Computed values

Crystal	Space group	Case	Method	Remark	Result
Zn₂TaN₃	Cmc2₁	vacant tantalum site (VTa), μi fixed by the host's decomposition phases	r2SCAN with HSE06 band edges	further charges may be stable	energy of formation for net charge -5 with the electron chemical potential at the VBM 21.13 eV
Ca₅Bi₃F	I4/mcm	substitutional lithium on the calcium site (LiCa), crystallographic site 16l, frac. coords. 0.15 0.65 0.14, growth regime where the defect forms most easily	r2SCAN+rVV10 with HSE06 band edges	-	energy of formation for net charge 0 with the electron chemical potential at the VBM 0.54 eV; energy of formation for net charge -1 with the electron chemical potential at the VBM 0.55 eV
hexagonal yttrium(III) oxide	P3̄m1	substitutional magnesium on the yttrium site (MgY), under the most favorable growth conditions for the defect	r2SCAN with HSE06 band edges	further charges may be stable	energy of formation for net charge +1 with the electron chemical potential at the VBM 1.54 eV; energy of formation for net charge 0 with the electron chemical potential at the VBM 1.85 eV; energy of formation for net charge -1 with the electron chemical potential at the VBM 2.86 eV
CaMgGe	Pnma	vacant germanium site (VGe), under the most favorable growth conditions for the defect	r2SCAN with HSE06 band edges	further charges may be stable	energy of formation for net charge +2 with the electron chemical potential at the VBM 1.34 eV; energy of formation for net charge +1 with the electron chemical potential at the VBM 1.27 eV
lead(II) tellurite	P4₁	substitutional fluorine on the oxygen site (FO), 4a site (0.12, 0.48, 0.6), most favorable growth conditions for the defect	r2SCAN with HSE06 band edges	-	energy of formation for net charge +1 with the electron chemical potential at the VBM -1.81 eV; energy of formation for net charge -1 with the electron chemical potential at the VBM 4.13 eV
wurtzite GaN	P63mc	interstitial Cl, in the growth that favours it most	r2SCAN with HSE06 band edges	further charges may be stable	energy of formation for net charge +1 with the electron chemical potential at the VBM 6.12 eV
Ag₂CdSnSe₂S₂	Fmm2	vacant tin site (VSn), under the most favorable growth conditions for the defect	r2SCAN+rVV10 with HSE06 band edges	-	energy of formation for net charge +2 with the electron chemical potential at the VBM 1.78 eV; energy of formation for net charge +1 with the electron chemical potential at the VBM 2.11 eV; energy of formation for net charge 0 with the electron chemical potential at the VBM 2.74 eV; energy of formation for net charge -1 with the electron chemical potential at the VBM 3.93 eV; energy of formation for net charge -2 with the electron chemical potential at the VBM 4.55 eV; energy of formation for net charge -3 with the electron chemical potential at the VBM 5.87 eV
BiGeTe₃	P3̄1m	substitutional selenium on the tellurium site (SeTe), under the most favorable growth conditions for the defect	r2SCAN+rVV10 with HSE06 band edges	-	energy of formation for net charge 0 with the electron chemical potential at the VBM 0.01 eV; energy of formation for net charge -2 with the electron chemical potential at the VBM 1.69 eV
Zn₂AlO₂N	Cmc2₁	substitutional indium on the zinc site (InZn), μi fixed by the host's decomposition phases	r2SCAN with HSE06 band edges	further charges may be stable	energy of formation for net charge +1 with the electron chemical potential at the VBM -1.44 eV; energy of formation for net charge -1 with the electron chemical potential at the VBM 5.75 eV
LiSr₂(CN₂)Br₃	Fd3̄m	hydrogen in an interstitial position (Hᵢ), under the most favorable growth conditions for the defect	r2SCAN with HSE06 band edges	-	energy of formation for net charge +1 with the electron chemical potential at the VBM -1.01 eV; energy of formation for net charge 0 with the electron chemical potential at the VBM 2.94 eV; energy of formation for net charge -1 with the electron chemical potential at the VBM 5.34 eV
Bi₆SeO₁₂	R3̄	substitutional lead on the bismuth site (PbBi), μi fixed by the host's decomposition phases	r2SCAN with HSE06 band edges	-	energy of formation for net charge +1 with the electron chemical potential at the VBM -0.41 eV; energy of formation for net charge 0 with the electron chemical potential at the VBM 0.91 eV; energy of formation for net charge -1 with the electron chemical potential at the VBM 1.80 eV
BaAl(BO3)F2	P-62c	O vacancy, in the growth that favours it most	r2SCAN with HSE06 band edges	further charges may be stable	energy of formation for net charge +2 with the electron chemical potential at the VBM -5.78 eV; energy of formation for net charge +1 with the electron chemical potential at the VBM -1.61 eV; energy of formation for net charge 0 with the electron chemical potential at the VBM 2.01 eV; energy of formation for net charge -1 with the electron chemical potential at the VBM 9.52 eV; energy of formation for net charge -2 with the electron chemical potential at the VBM 17.39 eV